The Ti-Mg pair (Ti$_{Zr}$–Mg$_{Zr}$) in monoclinic zirconium dioxide (charge 0, atom: O with 1 O at 1.50 Å, 1 Mg at 2.04 Å and 1 Zr at 2.22 Å, 2.0 Å from the defect) was studied in r²SCAN, where its net Bader charge on O in the ground state equals -0.75 e and its O Bader charge variation ΔQ with respect to the perfect lattice equals 0.55 e.
An O atom (bonded to C; one of 3 alike) of intact adsorbed dicobalt hexacarbonyl tert-butylacetylene on hydroxylated monoclinic HfO2(-111), with 2.3 terminal OH and 2.3 bridging OH per nm² (coverage 0.76 per nm²) was studied in r2SCAN on r2SCAN+rVV10 geometries (remark: less sure, as electrons probably drifted into a level that the hole pulls down), where its atoms-in-molecules (AIM) charge on O with the core vacancy present and its charge counted equals -0.69 e and its Bader electrons gained by the adsorbate upon core-hole creation (overestimates the charge transfer) equals 0.12.